Crystal, Case, Method, Remark, Result
OSG network (SiCOH) of composition Si32C16O48H32 whose bridging units are 25% CH2, "one NO molecule, at one cell's bottleneck, in a ring of 10 Si, 3 C and 7 O atoms, centred 1.62 Å from the nearest atom of the undisturbed glass, closest contact O to H 2.10 Å", rev-vdW-DF2 on r2SCAN+rVV10 geometries, not checked against measurements; the glass is a bond-switching model; the search can miss sites where the gas takes an electron or reacts, "bottleneck energy of the easiest permeation path through the glass, relative to the permeant in vacuum 0.69 eV; bottleneck energy of the easiest diffusion path through the glass, relative to the most stable site 1.02 eV"
densified SiO2 glass, one HF molecule, PBE0-D3(BJ) on r2SCAN+rVV10 geometries, not checked against measurements; the glass is a bond-switching model; in some cells a lower path may be missing, "5-cell median of the bottleneck energy on the easiest permeation path through the glass, relative to the permeant in vacuum 0.69 eV; median diffusion barrier over 5 cells (highest point on the lowest-barrier path through the glass, relative to the lowest-energy site) 1.01 eV"